formula & space group & system & functional & energy in LDA above the mixture of its competing phases [meV per atom] \\
\hline
Th3Pb2O8 & I4/mmm, #139 & compare: mixture & LDA against the same mixture & 22 \\
CuNiO5P & C2/m, #12 & compare: mixture & LDA against the same mixture & 16 \\
Mg3B4O9 & C2/c, #15 & compare: mixture & LDA against the same mixture & 60 \\
Au3KSe2 & P-3m1, #164 & compare: mixture & LDA against the same mixture & 64 \\